Formula	Symmetry	Functional	Result
tavorite LiFe(SO4)F	P-1	r2SCAN+U	band gap pressure coefficient -12.7 meV/GPa; computed band-gap deformation potential dE_g/d ln V 0.73 eV; computed slope of the minimum direct gap vs. ln(V/V_0) 0.66 eV; fractional change in magnetic moment per fractional change in volume 0.02; bulk modulus under hydrostatic loading 57.7 GPa
double perovskite Sr2FeSbO6	P21/c	r2SCAN+U	band gap pressure coefficient 9.0 meV/GPa; computed band-gap deformation potential dE_g/d ln V -1.50 eV; computed slope of the minimum direct gap vs. ln(V/V_0) -1.41 eV; fractional change in magnetic moment per fractional change in volume 0.01; bulk modulus under hydrostatic loading 165 GPa
SrFeTeO6	C2	r2SCAN+U	band gap pressure coefficient 6.8 meV/GPa; computed band-gap deformation potential dE_g/d ln V -0.62 eV; computed slope of the minimum direct gap vs. ln(V/V_0) -0.53 eV; fractional change in magnetic moment per fractional change in volume 0.16; bulk modulus under hydrostatic loading 91.9 GPa
HgMoO4	C2/c	r2SCAN	band gap pressure coefficient -65.8 meV/GPa; computed band-gap deformation potential dE_g/d ln V 3.70 eV; computed slope of the minimum direct gap vs. ln(V/V_0) 2.80 eV; bulk modulus under hydrostatic loading 56.3 GPa